Calculated properties

Compound; Space group; System; Method; Result
KLiTa₂O₆; Pmm2, orthorhombic; under uniaxial strain of +0.8% in the [010] direction; GGA-PBE; "longest Ta bond length in the first coordination shell 2.145 Å; average strain perpendicular to the loading direction -0.192 %"
ScTaNb₂Mn₂; Imm2, orthorhombic; at p = 10 GPa; GGA-PBEsol; "longest Ta bond length in the first coordination shell 3.110 Å; (V − V_0)/V_0 -4.820 %"
Ta2Nb4AsP5; Cm; -2% uniaxial strain along [010]; r²SCAN; "longest Ta bond length in the first coordination shell 2.607 Å; average strain perpendicular to the loading direction 0.655 %"
Ta₃WN₄; Imm2, orthorhombic; -; r²SCAN; longest Ta bond length in the first coordination shell 2.231 Å
TaNbMo₂Ni₁₂; Pmm2, orthorhombic; -0.75% biaxial strain parallel to (001); LDA; "longest Ta bond length in the first coordination shell 2.572 Å; ε_⊥ (normal to the (001) plane) 0.671 %"
AlTaO4; Cmmm; -; GGA-PBE; longest Ta bond length in the first coordination shell 2.001 Å
TaNbO₅; Cm, monoclinic; -0.75% biaxial strain parallel to (001); r²SCAN; "longest Ta bond length in the first coordination shell 2.096 Å; ε_⊥ (normal to the (001) plane) 1.336 %"
TaNbMo2; P2/m; +3.6% uniaxial strain along [100]; GGA-PBEsol; "longest Ta bond length in the first coordination shell 2.902 Å; average strain perpendicular to the loading direction -1.278 %"
NaLiTaNbO₆; C2, monoclinic; under uniaxial strain of -0.5% in the [001] direction; GGA-PBE; "longest Ta bond length in the first coordination shell 2.053 Å; average strain perpendicular to the loading direction 0.037 %"
M'-yttrium tantalate; -; +0.5% biaxial strain parallel to (100); GGA-PBEsol; "longest Ta bond length in the first coordination shell 2.196 Å; ε_⊥ (normal to the (100) plane) -0.340 %"
TiTa; Cmmm; +2.4% uniaxial strain along [100]; GGA-PBE; "longest Ta bond length in the first coordination shell 2.846 Å; average strain perpendicular to the loading direction -0.998 %"
Ta₂NbSi₆; C222, orthorhombic; at p = 5 GPa; GGA-PBE; "longest Ta bond length in the first coordination shell 2.812 Å; (V − V_0)/V_0 -2.584 %"
ordered Ta₀.₅Nb₀.₅N; Ama2, orthorhombic; -0.8% biaxial strain parallel to (100); GGA-PBE; "longest Ta bond length in the first coordination shell 2.234 Å; ε_⊥ (normal to the (100) plane) 0.286 %"
B-tantala; -; at p = 6 GPa; r²SCAN; "longest Ta bond length in the first coordination shell 2.136 Å; (V − V_0)/V_0 -4.233 %"
Mg₂ScTa; Pmm2, orthorhombic; +2% biaxial strain parallel to (001); GGA-PBEsol; "longest Ta bond length in the first coordination shell 3.190 Å; ε_⊥ (normal to the (001) plane) -1.739 %"
ordered Ta₀.₅Nb₀.₅P; Imm2, orthorhombic; +2.4% biaxial strain parallel to (010); GGA-PBE; "longest Ta bond length in the first coordination shell 2.562 Å; ε_⊥ (normal to the (010) plane) -1.934 %"